DFT results

* δ-CuTi, uniaxially strained by +3.6% along [100], zero transverse strain: GGA-PBEsol lowest optical phonon at the zone centre (negative if imaginary) 192.0 cm⁻¹
* H2HfWO6 (R-3): GGA-PBE electron effective mass 0.65 electron masses
* Ge4Si (R-3m): GGA-PBE computed band gap 0.34 eV; vs measured: Ge0.8Si0.2 (alloy, Fd-3m): band gap = 0.86 eV (single crystal)
* Hf2CaBaO6 (Amm2): GGA-PBEsol lowest optical phonon at the zone centre (negative if imaginary) -90.43 cm⁻¹, mean electronic relative permittivity 4.542, long-wavelength refractive index (mean over directions) 2.131
* Ba2ZrPbO6 (P4/mmm): SevenNet-0 (machine-learned potential) volume 15.9 Å³ per atom
* ZnMg5O6 (P31m), +3% biaxial strain parallel to (10-10): PET-MAD-S 1.6 (machine-learned potential) energy relative to the unstrained cell 12.14 meV/atom, mean in-plane stress, positive in tension 5.665 GPa
* CoZrNi2Si4 (Pm): SevenNet-l3i5 (machine-learned potential) (remark: doubtful: it relaxed to a cell whose proportions differ from the given one's by over 8%; without LO-TO splitting) highest zone-center phonon 494 cm⁻¹
* SnGeSi2O8 (P3), at 4 GPa: r²SCAN volume 16.6 Å³ per atom
* Li5NCl2 (R-3m), ε_[1-100] = +0.75%, uniaxial: r2SCAN+D3(BJ)-ATM energy relative to the unstrained cell 0.195 meV/atom, uniaxial stress, positive in tension 0.625 GPa
* HfTa2TiSi4 (R3m): vdW-DF-cx volume 17.2 Å³ per atom
* ZrSnS2Te2 (P-6m2): rVV10 density of states within about 0.2 eV of the Fermi level 0.363 states/eV per atom
* MgSiAs2O8 (Amm2), ε_[010] = -1%, uniaxial: r²SCAN energy relative to the unstrained cell 1.204 meV/atom, uniaxial stress, positive in tension -3.107 GPa
* B33 ZrCu: GGA-PBE (remark: doubtful) mean Fermi velocity 2.444 10⁵ m/s
* NbTaLiNaO6 (R3), +0.75% biaxial strain parallel to (0001): GGA-PBE volume 11.9 Å³ per atom
* zirconium titanate (I-4m2), +0.8% biaxial strain parallel to (001): GGA-PBE strain normal to the (001) plane -1.029 %
* Al3Ti2 (R-3m): EAM (force field) lowest optical phonon at the zone centre (negative if imaginary) 45.76 cm⁻¹
* HfSSe (R3m): PET-OMat-S (machine-learned potential) (remark: doubtful: it includes the strain energy of another functional's geometry) formation energy -1.25 eV per atom
* Zr3HfC4 (C2/m): GGA-PBE volume 12.9 Å³ per atom
* ScInN2 (R3m): WC electron effective mass 0.19 electron masses
* WSSe, two-dimensional crystal: PBE0@PBE computed smallest direct gap 2.905 eV
* TiSnPb2O6 (P4mm): GGA-PBEsol volume 13.0 Å³ per atom
* GeSb2S2Te2, two-dimensional crystal, under an in-plane biaxial strain of +0.8%: DFT-LDA (remark: doubtful) electron affinity 5.79 eV
* Au3NaS2 (C2/m), at 1.5 GPa: r²SCAN lattice constant a 16.55 Å, lattice constant b 4.377 Å, lattice constant c 8.193 Å, density 8.530 g/cm³, mean distance to the nearest neighbour 2.403 Å, shortest distance from S to its first shell of neighbours 2.310 Å
* Zn6SeSTe4 (P3): TPSS electron effective mass 0.13 electron masses